Calculated properties

Compound  Space group  System  Method  Nearest-neighbour distance d_NN of Fe (neighbour: O), charge -2 [Å]  Δr(Fe) from the lattice site, q = -2 [Å]
rhombohedral BaTiO3  R3m  Fe on Ti's site  r²SCAN  2.09  0.12